{"compound": "NaGaS2 (sodium gallium sulfide)", "space_group": "No. 122", "method": "PET-MAD-S 1.6 (machine-learned potential)", "cell volume per atom [Å^3/atom]": 23}
{"compound": "SrCN2", "space_group": "R-3m", "method": "PBEsol", "crystal density [g/cm3]": 5.203, "average nearest-neighbour interatomic distance [Å]": 2.064, "unit-cell parameter a [Å]": 2.971, "lattice parameter c [Å]": 15.98, "mean distance between the carbon site and the 6 closest atoms [Å]": 1.926}
{"compound": "ordered Hf0.5Zr0.5GeO4", "space_group": "No. 89", "method": "PBEsol", "crystal density [g/cm3]": 7.394, "average nearest-neighbour interatomic distance [Å]": 1.859, "unit-cell parameter a [Å]": 5.098, "lattice parameter c [Å]": 4.692, "mean distance between the germanium site and the 4 closest atoms [Å]": 1.793}
{"compound": "ScAl2N3", "space_group": "P63mc", "method": "PBEsol", "static dielectric constant": 11}
{"compound": "hafnium disulfide (HfS2)", "system": "ultrathin sheet", "method": "HSE06@PBE", "electron affinity (EA) [eV]": 4.7}
{"compound": "AuPd2NiSi4", "space_group": "Pm", "method": "MACE-MPA-0 (machine-learned potential)", "bulk elastic modulus [GPa]": 136}
{"compound": "BAl2N3", "space_group": "No. 156", "method": "PBEsol", "unit-cell parameter a [Å]": 2.940, "lattice parameter c [Å]": 7.202, "crystal density [g/cm3]": 3.291, "average nearest-neighbour interatomic distance [Å]": 1.722, "shortest N–X distance (X in the first shell) [Å]": 1.520, "longest center-to-vertex distance in the N coordination polyhedron [Å]": 1.885}
{"compound": "Chevrel-phase BaMo6S8", "method": "WC", "remark": "doubtful", "electronic density of states near the Fermi level (within about 0.4 eV) [states/eV per atom]": 0.478}